Simulation summary

Task: estimate the r2SCAN result for BaZn(SeO₃)₂ (space group P2₁/c) (remark: with most of the surface rearranged).
Answer: elongation of the Wulff shape 1.1, flatness of the minimum-surface-energy crystal shape 1.04, fractional area of the dominant set of symmetry-equivalent faces on the Wulff polyhedron 34 %, average surface energy γ_avg of the Wulff particle 0.41 J/m2, E_form (5 nm NP) -1.575 eV per atom and equilibrium morphology sphericity 0.907

Task: estimate the r2SCAN result for GdCo₂B₂ (space group I4/mmm).
Answer: elongation of the Wulff shape 1, flatness of the minimum-surface-energy crystal shape 1.38, fractional area of the dominant set of symmetry-equivalent faces on the Wulff polyhedron 44 %, average surface energy γ_avg of the Wulff particle 2.26 J/m2, E_form (5 nm NP) -0.269 eV per atom and equilibrium morphology sphericity 0.94

Task: estimate the r2SCAN+rVV10 result for Ba₃In₂O₆ (space group I4/mmm).
Answer: elongation of the Wulff shape 1, flatness of the minimum-surface-energy crystal shape 1.1, fractional area of the dominant set of symmetry-equivalent faces on the Wulff polyhedron 45 %, average surface energy γ_avg of the Wulff particle 0.94 J/m2, E_form (5 nm NP) -2.348 eV per atom and equilibrium morphology sphericity 0.915

Task: estimate the r2SCAN+rVV10 result for Sc₅Ti₃N₈ (space group R-3m).
Answer: elongation of the Wulff shape 1, flatness of the minimum-surface-energy crystal shape 1, fractional area of the dominant set of symmetry-equivalent faces on the Wulff polyhedron 100 %, average surface energy γ_avg of the Wulff particle 1.679 J/m2 and E_form (5 nm NP) -2.007 eV per atom

Q: What does r2SCAN give for Sc₄SnN₃ (space group P6₃/mmc)?
A: The elongation of the Wulff shape is 1.35, the flatness of the minimum-surface-energy crystal shape is 1, the fractional area of the dominant set of symmetry-equivalent faces on the Wulff polyhedron is 50 %, the average surface energy γ_avg of the Wulff particle is 1.643 J/m2, the E_form (5 nm NP) is -1.618 eV per atom and the equilibrium morphology sphericity is 0.93.

Q: What does r2SCAN give for SrRh₂Ge₂ (space group I4/mmm)?
A: The elongation of the Wulff shape is 1, the flatness of the minimum-surface-energy crystal shape is 1.43, the fractional area of the dominant set of symmetry-equivalent faces on the Wulff polyhedron is 40.3 %, the average surface energy γ_avg of the Wulff particle is 1.20 J/m2, the E_form (5 nm NP) is -0.670 eV per atom and the equilibrium morphology sphericity is 0.93.

Q: What does r2SCAN+rVV10 give for K₄Na₄W₇MoO₂₄ (space group P4mm)?
A: The elongation of the Wulff shape is 1, the flatness of the minimum-surface-energy crystal shape is 1.01, the average surface energy γ_avg of the Wulff particle is 1.36 J/m2, the E_form (5 nm NP) is -2.219 eV per atom and the equilibrium morphology sphericity is 0.918.

Q: What does r2SCAN+rVV10 give for TbAlSi₂O₇ (space group P2₁/c)?
A: The elongation of the Wulff shape is 1.282, the flatness of the minimum-surface-energy crystal shape is 1.2, the fractional area of the dominant set of symmetry-equivalent faces on the Wulff polyhedron is 25 %, the average surface energy γ_avg of the Wulff particle is 1.53 J/m2, the E_form (5 nm NP) is -3.263 eV per atom and the equilibrium morphology sphericity is 0.92.